Computed values

DFT (r2SCAN) predicts that Cd2Mg3S2Te3 (space group R3m) has a hole effective mass (harmonic mean over directions) of 0.389 m_e.
MS-B86bl gives Ti4N5 (space group I4/m) (remark: doubtful: it includes the strain energy of another functional's geometry) a formation energy of -1.42 eV atom⁻¹.
SCAN0 predicts that Al2NP (space group R3m) ((0001)-plane biaxial strain: -2.4%) has a theoretical minimum direct band gap of 0.927 eV.
DFT (r2SCAN) gives MnNi3Ga2 (space group P-3m1) a formation energy of -0.38 eV atom⁻¹.
PBEsol+DMFT gives VCo3S4 (space group P-43m) a largest local d moment surviving at long times in the paramagnet of 0.468 μ_B, a max. instantaneous d moment of 1.781 μ_B and a mass enhancement factor of 1.725.
r²SCAN+SOC gives Ti2MoAu (space group Ama2) (remark: doubtful: it includes the strain energy of another functional's geometry) a formation energy of -0.32 eV atom⁻¹.
PET-MAD-S 1.6 (machine-learned potential) predicts that InGaBi2 (space group Pmm2) has a mean atomic volume of 28.1 Å^3/atom.
PET-OMAD-S (machine-learned potential) gives Y2ZnAl3 (space group P3m1) a lowest optical phonon frequency at Γ (imaginary shown as negative) of 106.9 cm⁻¹.
DD-r²SCANH predicts that Al2SSe2 (space group Cc) ((010)-plane biaxial strain: +2%) has a theoretical E_gap of 4.32 eV.
MACE-MPA-0 (machine-learned potential) gives ScZr2 (space group I4/mmm) an elastic constant C44 of 47.23 GPa, a Voigt-Reuss-Hill Poisson ratio ν_VRH of 0.292, a polycrystalline P-wave velocity of 4.318 km s⁻¹, a transverse sound velocity vt of the polycrystalline aggregate of 2.342 km s⁻¹ and a Debye temperature ΘD from the average sound velocity of 272.1 K.
DFT-LDA gives MgZn2SSeTe (space group P1) (remark: doubtful: it includes the strain energy of another functional's geometry) an excess enthalpy over a mechanical mixture of Cm Zn3SSeTe and Cm Mg3SSeTe of 20.63 meV per atom.
DFT-LDA gives Hg3STe2 (space group Imm2) a formation energy of -0.16 eV atom⁻¹.
r²SCANh predicts that CdHgZn2S4 (space group P-42m) has a theoretical E_gap of 1.95 eV.
DFT (r2SCAN) predicts that MgAgP (space group P4/nmm) has a mean atomic volume of 17.6 Å^3/atom.
DFT (PBEsol) gives CaGaAsO (space group P63mc) (lattice parameters set to CaAlAsO values) a theoretical E_gap of 1.63 eV.
PET-OMat-S (machine-learned potential) gives In4NPSb2 (space group I-4) a B0 of 53 GPa.